{"formula": "ZnMoNb₂", "sg": "P4/mmm, #123", "case": "uniaxially strained by -0.75% along [110]", "xc": "BEEF-vdW", "remark": "doubtful", "average vF [10⁵ m/s]": 3.933}
{"formula": "PdZrMg₂", "sg": "P4/mmm, #123", "xc": "WC", "remark": "doubtful", "average vF [10⁵ m/s]": 3.280}
{"formula": "TaCu2Al", "sg": "Fm-3m", "xc": "vdW-DF3-opt2", "average vF [10⁵ m/s]": 3.563, "arithmetic mean of the Voigt and Reuss shear moduli [GPa]": 43.21, "Hill Young's modulus EH [GPa]": 119.5, "elastic constant C11 [GPa]": 197.9, "elastic constant C12 [GPa]": 157.1, "elastic constant C44 [GPa]": 70.96}
{"formula": "1T-palladium diselenide", "sg": "P3̄m1, #164", "case": "P = 5 GPa", "xc": "DFT (LDA)", "remark": "doubtful", "average vF [10⁵ m/s]": 6.020}
{"formula": "AgPtSc₂", "sg": "P4/mmm, #123", "xc": "DFT (r2SCAN)", "average vF [10⁵ m/s]": 5.720, "free-carrier plasma energy averaged over all directions [eV]": 5.993, "in-plane Drude plasma frequency [eV]": 6.059, "ωp ∥ c [eV]": 5.858, "mean ρ0 × λ over crystal directions [10⁻¹⁶ Ω m²]": 8.625, "ρ0λ within the basal plane [10⁻¹⁶ Ω m²]": 8.524}
{"formula": "ordered AgIn₀.₅Ga₀.₅", "sg": "P4/mmm, #123", "case": "using the Mg₂InGa cell parameters", "xc": "r2SCAN+rVV10", "remark": "doubtful", "average vF [10⁵ m/s]": 10.69}
{"formula": "NiRhHf₂", "sg": "P4/mmm, #123", "xc": "vdW-DF-cx", "remark": "doubtful", "average vF [10⁵ m/s]": 4.048}
{"formula": "ZrSe", "sg": "P4/nmm, #129", "xc": "WC", "remark": "doubtful", "average vF [10⁵ m/s]": 3.127}
{"formula": "SnInRu₂", "sg": "P4/mmm, #123", "xc": "BEEF-vdW", "remark": "doubtful", "average vF [10⁵ m/s]": 4.832}
{"formula": "SrPdCu2", "sg": "R-3m", "xc": "sX-LDA", "average vF [10⁵ m/s]": 7.635}
{"formula": "YAu2In", "sg": "Fm-3m", "case": "on the lattice of ZrAu2In", "xc": "HISS", "remark": "doubtful", "average vF [10⁵ m/s]": 10.37}
{"formula": "Ba2SrNa", "sg": "Cmm2", "case": "on the lattice of Ba2SrCa", "xc": "r2SCAN+SOC", "remark": "doubtful", "average vF [10⁵ m/s]": 2.950}
{"formula": "PtV", "sg": "Pm3̄m, #221", "xc": "WC", "remark": "doubtful", "average vF [10⁵ m/s]": 3.042, "spin polarisation near the Fermi level [%]": 48.03}
{"formula": "hcp Ir", "sg": "P63/mmc", "xc": "WC", "remark": "doubtful", "average vF [10⁵ m/s]": 5.275}
{"formula": "Ga₂LaMg", "sg": "P4/mmm, #123", "xc": "DFT (PBEsol)", "remark": "doubtful", "average vF [10⁵ m/s]": 5.461}
{"formula": "AlZn₂Ta", "sg": "P4/mmm, #123", "xc": "DFT (r2SCAN)", "remark": "doubtful", "average vF [10⁵ m/s]": 7.488}
{"formula": "Al₂TaHf", "sg": "P4/mmm, #123", "xc": "optB88-vdW", "remark": "doubtful", "average vF [10⁵ m/s]": 5.137}
{"formula": "Ga₂SbSe", "sg": "P4/mmm, #123", "xc": "DFT (r2SCAN)", "remark": "doubtful", "average vF [10⁵ m/s]": 9.643}
{"formula": "hcp Pd", "sg": "P63/mmc", "xc": "vdW-DF3-opt1", "remark": "doubtful", "average vF [10⁵ m/s]": 2.286}
{"formula": "LuCoC2", "sg": "Amm2", "case": "+0.75% shear strain between [001] and [010]", "xc": "DFT (PBEsol)", "remark": "doubtful", "average vF [10⁵ m/s]": 2.511}
{"formula": "InSb", "sg": "P21/m", "xc": "DFT (LDA)", "average vF [10⁵ m/s]": 9.814}
{"formula": "Ti3Sn", "sg": "Pm-3m", "case": "+1% uniaxial strain along [111]", "xc": "WC", "remark": "doubtful", "average vF [10⁵ m/s]": 1.828}
{"formula": "anti-CdI2-type ditantalum carbide", "xc": "LDA (VWN)", "remark": "doubtful", "average vF [10⁵ m/s]": 3.964}
{"formula": "YSr₂", "sg": "I4/mmm, #139", "case": "using the Sr₂Ca cell parameters", "xc": "DFT (PBEsol)", "average vF [10⁵ m/s]": 1.447, "mean ρ0 × λ over crystal directions [10⁻¹⁶ Ω m²]": 23.19, "ρ0λ within the basal plane [10⁻¹⁶ Ω m²]": 18.91, "ρλ along the c-axis [10⁻¹⁶ Ω m²]": 42.36}
{"formula": "MgNiY₂", "sg": "P4/mmm, #123", "xc": "DFT (LDA)", "remark": "doubtful", "average vF [10⁵ m/s]": 3.778}
{"formula": "NiPt2Zn", "sg": "P4/mmm", "case": "on the lattice of NiCu2Zn", "xc": "WC", "remark": "doubtful", "average vF [10⁵ m/s]": 3.800}
{"formula": "Sn₂Au", "sg": "Fm3̄m, #225", "xc": "hybrid DFT (HSE06)", "remark": "doubtful", "average vF [10⁵ m/s]": 10.80}
{"formula": "La2PtSe", "sg": "R-3m", "xc": "DFT (PBEsol)", "remark": "doubtful", "average vF [10⁵ m/s]": 2.846}
{"formula": "CdZnCuTi", "sg": "Pmmm, #47", "xc": "DFT (PBEsol)", "remark": "doubtful", "average vF [10⁵ m/s]": 3.197}
{"formula": "AlLaSi", "sg": "P6̄m2, #187", "xc": "HISS", "remark": "doubtful", "average vF [10⁵ m/s]": 4.716}
{"formula": "ZrS", "sg": "P4/nmm", "xc": "HSE03", "remark": "doubtful", "average vF [10⁵ m/s]": 4.866}
{"formula": "Sn₂CaSb", "sg": "P4/mmm, #123", "case": "-3% biaxial strain parallel to (001)", "xc": "MS-B86bl", "remark": "doubtful", "average vF [10⁵ m/s]": 7.901, "strain energy per atom [meV/atom]": 13.23}